r2SCAN+rVV10 run on Si30C10O55H30 model of organosilicate glass (SiCOH) with a methyl-to-silicon ratio of 1:3, reaction Si-CH3 + CH3OH → Si-OCH3 + CH4 of one molecule with one Si-CH3 bond, at one 1.83 Å bond picked as typical, with the attacked Si bonded to O at 1.61, O at 1.63, O at 1.65 and C at 1.83 Å, and the leaving C to 3 H and 1 Si at angles of 110°, 111° and 112° to the bond, with the molecule beside it, before it reacts (remark: the glass is a bond-switching model) finished: Si–C distance (attacked atom to leaving atom) = 1.83 Å, Si···O separation of the attacked centre and the guest molecule's O = 6.03 Å, O–H distance (O from the molecule, H the transferred atom) = 0.97 Å, distance d(C–H) between the leaving and transferred atoms = 3.85 Å
PBEsol ΔSCF on HSE06 geometries run on amorphous SiO2 with an orthorhombic Hf0.5Zr0.5O2(100) overlayer, Zr atom (bonded to 1 H at 2.02 Å and 6 O at 2.15 to 2.33 Å; bonded to the added H; 1.5 Å into the orthorhombic Hf0.5Zr0.5O2 from the interface) at an O vacancy with added H (charge 0; spin moment 1 μB; 0.7 Å into the orthorhombic Hf0.5Zr0.5O2 from the interface) in a stack (remark: atoms' shifts narrowly missed their lab check; one small model of the interface; the alloy is an ordered stand-in) finished: initial-state ΔEB of Zr 3d relative to the mean line in orthorhombic Hf0.5Zr0.5O2 without the defect = -0.61 eV, screening part of the Zr 3d XPS chemical shift, measured from the mean line position within the orthorhombic Hf0.5Zr0.5O2 with the defect absent = -0.73 eV